1. VTiSi2C4 in P3m1: MACE-MPA-0 (machine-learned potential) (remark: without LO-TO splitting) highest-frequency Γ mode without LO–TO splitting 731 cm^-1
2. orthorhombic tricarbon disulfide (C3S2) in No. 64: rVV10 minimum optical phonon frequency ω_min at the Γ point (imaginary modes negative) 24.95 cm^-1
3. tetragonal CN2Nb2Zr in No. 107: PBEsol C33 516.8 GPa, C44 123.1 GPa, direction-averaged ωp 7.245 eV, intraband plasma energy for polarisation parallel to the basal plane 8.732 eV, free-carrier plasma energy in the c direction 2.230 eV, direction-averaged resistivity scaling figure of merit (ρ0λ) 8.018 10⁻¹⁶ Ω m²
4. hexagonal AlLaSi in No. 194: HSE06 V/N 22.8 Å³ per atom